hafnium (Hf) in P6_3/mmc, diffusion of interstitial Cl | r²SCAN (remark: not checked against measurements) | E_m (3D diffusion, without ZPE) 2.21 eV | migration energy for three-dimensional diffusion including zero-point energy 2.18 eV
a free-standing (101) film of 6 cation layers cut from tetragonal (P42/nmc) HfO2, indexed on a 3.6 × 3.6 × 5.2 Å cell, with 2 H2O taken up on each face, doped with 2 La for Hf and 1 O vacancy per 45 Å² cell, dopants in the outermost cation layer at the face with the lower vacuum level before doping | one-shot HSE06 on r2SCAN+rVV10 orbitals and geometries (remark: the same calculation in r2SCAN+rVV10 missed its lab check; includes the doped film's leaving its phase; includes a lasting rearrangement of the host; the doped film is only metastable with the dopants in the middle) | energy change on moving La from the middle of the film to the given site (negative if favorable) -0.582 eV per La
bare Ta(110), ordered monolayer of the alcohol C18H38O (R-OH → RO* + ½ H2, R = octadecyl), 3.72 molecules per nm², 2 per cell | BEEF-vdW on rev-vdW-DF2 geometries (remark: not checked against measurements) | ΔE_rxn per molecule (vs uncoated surface + gas, negative if favourable) -3.15 eV | substrate workfunction (WF) before SAM deposition 5.01 eV
amorphous In-Ga oxide (In:Ga = 2:1), O atom (bonded to 2 In and 2 Ga; 3.46 Å from the defect) at an O vacancy (charge +2; the missing O was bonded to 4 In; nearest metals In at 2.3 Å, In at 2.3 Å, In at 2.5 Å, In at 2.7 Å and Ga at 3.8 Å) | HSE06 on r2SCAN geometries (remark: such values missed their lab check; a learned potential made the glass) | electric quadrupole coupling constant C_Q of the O-17 nucleus 3.56 MHz
3C-SiC(001) 2×1, H-terminated except at the reacting site, band of the Si-H stretch of SiH bonded to two C and Si (one mode per cell) beside the reacting site before the step C2H2(g) → C2H2* (at the two atoms of one dimer (bare Si and bare Si)), 1.5 nm² surface cell | GGA-PBEsol | harmonic normal-mode frequency 2139 cm^-1
amorphous 2:3:1 indium-gallium-zinc oxide, O atom (bonded to 2 In and 2 Ga; 2.60 Å from the defect) at an O vacancy with one H 5.5 Å away (charge +1; as H on metal; the missing O was bonded to 1 In and 2 Ga; the metals nearest to the vacant site are Ga at 1.8 Å, Ga at 2.1 Å, In at 2.3 Å, Ga at 2.8 Å and Ga at 3.3 Å) | HSE06 on r2SCAN geometries (remark: such values missed their lab check; a learned potential made the glass; the sign means little, as η is near 1) | electric quadrupole coupling constant C_Q of the O-17 nucleus 3.70 MHz
[WO4]2- + C7H6O3 = [WO2(C7H4O3)(OH)2]2- (aqueous), ligand, in any protonation state: salicylate | r2SCAN-D4/SMD//B3LYP-D4 with 12 explicit outer waters (remark: not checked against measurements, and ωB97M-V/SMD's mean absolute error on binding constants is 2.5 log units) | logarithm of the equilibrium constant (log_10 K) at 25 °C 5.0
Σ37 (610)[001] symmetric tilt grain boundary in fcc Au | r2SCAN + Landauer transport (remark: this method missed its lab check; a lower structure may exist) | area-specific resistance 0.183 fΩ m² | ⟨R⟩, average electron reflection probability 13.8 % | Landauer–Büttiker conductance per unit area 0.7556 ×10¹⁵ S/m²
rutile (titanium dioxide), Hg_Ti defect, spin magnetic moments of 1 and 0 μB in charge states -1 and -2, respectively | HISS (remark: one charge is never the lowest (negative U); depends on the cell's size; the host also self-traps holes; from an extrapolated curve; such barriers missed their lab check, and real ones can be far lower) | height of the crossing point above the initial-state minimum in the configuration coordinate diagram, hole capture at q = -2 0.01 eV
HfO2/SiO2 gate stack on Si0.75Ge0.25(001) biaxially strained to Si, Ge atom (bonded to 3 Si at 2.38 to 2.48 Å; 2.2 Å from the defect's centre; 3.2 Å into the Si0.75Ge0.25 from the Si0.75Ge0.25/SiO2 interface at the channel's upper face) at a Si vacancy (charge -1; spin moment 1 μB; 1.7 Å into the Si0.75Ge0.25 from the Si0.75Ge0.25/SiO2 interface at the channel's upper face) in a stack | PBEsol ΔSCF on HSE06 geometries (remark: atoms' shifts narrowly missed their lab check; one small model of the interface; the alloy is an ordered stand-in; atoms move off their sites) | Ge 2p ΔBE (initial-state part, ref. mean BE inside Si0.75Ge0.25 without the defect) -0.63 eV | Ge 2p final-state shift vs. the average peak position in the interior of the pristine Si0.75Ge0.25 -0.17 eV
OH-terminated m-ZrO2(-111) (4.5 bridging OH nm⁻²), surface O atom (bonded to Zr, and to Ta of the adsorbate; 0.1 Å below the adsorbate-free surface's top heavy atom) beside intact adsorbed TaCl5, adsorption density 0.75 nm⁻² | r2SCAN+rVV10 (remark: a bond of the surface opens) | r(O-Zr) 2.16 angstrom | distance from surface O to the bonded Ta atom of the adsorbate 1.83 angstrom
Sb_3/O-TiN(111) (full O layer on the next N sites), lowest-energy geometry found, no chemical reaction with the support | r2SCAN+rVV10 (remark: this method missed its lab check; an idealized termination) | −E_form per atom of the adsorbed cluster, relative to isolated adatoms (positive = stable) 1.58 eV | energy required to detach a single atom from the cluster onto the bare surface as an isolated adatom 2.65 eV | mean adsorption energy per atom relative to free atoms (positive = exothermic) 2.22 eV
N2 adsorbed on a (111) rhodium surface already carrying 1.9 ethylcyclopentadienyl ligands per square nanometer, supercell area of 1.57 nm² | r2SCAN+rVV10//rev-vdW-DF2 (remark: the same calculation in rev-vdW-DF2 missed its lab check on clean surfaces; the slab's lower magnetic state isn't used) | adsorption energy, with more negative values meaning stronger binding -0.76 eV
reaction Co(CH2CHCH2)(CO)3(g) + 3/8 (CH3)3CNH2(g) → Co(s) + 3/8 CH3C(CH2)NH2(g) + 13/8 CH2CCH2(g) + 3/2 CO2(g) | RPBE//rev-vdW-DF2 (remark: this method missed its lab check, putting depositions too far uphill) | reaction energy without zero-point or thermal corrections 1.40 eV | Δ_rG at 200 °C, p_i = 1 bar for every gas -0.16 eV | Δ_rG at 300 °C, p_i = 1 bar for every gas -0.45 eV | Δ_rG at 400 °C, p_i = 1 bar for every gas -0.74 eV
ZnSnO3 (amorphous), reaction Zn-O + H2O → Zn-OH + H-O of one molecule with one Zn-O bond, one scissile bond (2 Å, chosen for a low TS), attacked Zn center bound to 4 O, leaving-group O to 2 Zn and 1 Sn at 97° and 125° to the scissile bond | transition-state theory on r2SCAN+rVV10 (remark: not checked against measurements; a learned potential made the glass; other bonds change too; may be several orders of magnitude too high; the search is unsure in glasses with a metal; includes a lasting rearrangement of the glass; no tunnelling or back reaction) | log₁₀ k_eff (effective rate per bond in s⁻¹, equilibrium with 1 bar gas, 25 °C) 1.7
C-type yttria, vanadium substitutional on Y, lowest-energy configuration for each charge state | r²SCAN (remark: the supercell may bias an open shell's anisotropy; not checked against measurements) | dE_f/dε for biaxial strain in the (001) plane, tension positive, q = 0 114 meV/% | strain derivative of the defect formation energy for uniaxial stress along [110] (tensile strain positive), charge state 0, minimum over defect orientations 35 meV/% | highest slope of formation energy vs. tensile strain among defect orientations, uniaxial stress along [110], charge 0 57 meV/%
H-covered AlN(0001)-2×2 with N adatoms, reaction CH3(g) + H* → CH4(g) (abstraction by a radical) at a surface N adatom, 1.00 nm² cell | HSE06-D3(BJ)//r2SCAN+rVV10 (remark: r2SCAN+rVV10 missed its lab check on barriers; a higher saddle may lie on the way; the barrier may be largely the molecule's release from another site) | E_TS relative to separated reactants 0.49 eV | reverse barrier height with respect to the products in their adsorbed state 0.17 eV
Si at the Σ19 (331)[1-10] symmetric tilt grain boundary in fcc Al, substituting for Al, 5.75 solute atoms per nm² | r²SCAN | min. Si-Al interatomic distance, d_min 2.48 angstrom | d_min(Si-Si) 2.82 angstrom | change in grain boundary normal expansion with respect to the clean boundary -0.20 angstrom
HZO (HfZrO4) in Pc, Zn_Hf defect, spin magnetic moments of 0 and 1 μB in charge states 0 and -1, respectively | HISS (remark: a lower electronic state was found; one charge is never the lowest (negative U); from an extrapolated curve; such values missed their lab check) | Franck–Condon relaxation energy in charge state -1 after a vertical transition from charge state 0 4.92 eV
amorphous Ga-Zn-O with Ga:Zn = 5:1, O atom (bonded to 2 Ga and 2 Zn; 3.68 Å from the defect) at interstitial H (charge -1; as a hydroxyl; nearest metals Ga at 2.3 Å, Ga at 2.6 Å, Ga at 2.7 Å, Zn at 3.0 Å and Ga at 3.2 Å) | LAK on r2SCAN geometries (remark: such values missed their lab check; a learned potential made the glass; metals trap two of the electrons; includes a lasting rearrangement of the glass) | electric quadrupole coupling constant C_Q of the O-17 nucleus -3.03 MHz
Ti-for-Ru substitution in amorphous Ru46W28N26, avg. over sites | RPBE on r2SCAN geometries (remark: not checked against measurements; a learned potential made the glass; some hops don't start from their lowest state; some hops differ from the host atom's; only 2 sites gave a value; sites were chosen for an easy hop of the host's atom) | vacancy binding energy, E_b, with a neighbouring Ru vacancy (positive if attractive) 0.26 eV
Na adatom on Cu(111) | r2SCAN+rVV10 (remark: this method missed its lab check on barriers; a barrier under about 0.01 eV isn't resolved) | hopping diffusion barrier E_hop along the lowest-barrier direction 0.006 eV
Ta(CH3O)4N* dissociation into Ta(CH3O)4* and N* on the N-terminated ε-TaN(10-11) surface | RPBE//rev-vdW-DF2 (remark: this method puts whole depositions too far uphill) | surface reaction energy ΔE, each adsorbate in its own cell -0.05 eV
luzonite AlGa3As4, P_Al defect, ordered compound, μ_i set to the pure elements | HSE (remark: not checked against measurements) | E_form (E_F at midgap) 3.09 eV | favoured charge state with the Fermi energy at the middle of the band gap 1 e | formation energy at the VBM for charge state +2 1.42 eV | formation energy at the VBM for charge state +1 2.25 eV | formation energy at the VBM for charge state 0 3.25 eV